Ba2CaWS6 in I4/m, +1% biaxial strain in the (100) plane
functional: vdW-DF2
atomic volume: 27.3 Å^3/atom

Co4MgGe (cobalt magnesium germanide) in #187
functional: PW91
N(E) within ~0.2 eV of E_F: 1.637 states/eV per atom
spin polarization P close to the Fermi level: -59.85 %
highest spin moment of any atom: 1.235 μB

AsGaSe2Te, sheet
functional: LDA
remark: doubtful
vacuum work function: 5.45 eV

Hf2TiN3 (hafnium titanium nitride) in #71, (010) biaxial strain, ε_∥ = +3%, ε_⊥ = 0
functional: PBEsol
N(E) within ~0.2 eV of E_F: 0.392 states/eV per atom
ΔE vs. the undeformed cell: 37.61 meV/atom
average in-plane normal stress (+ tensile, − compressive): 17.42 GPa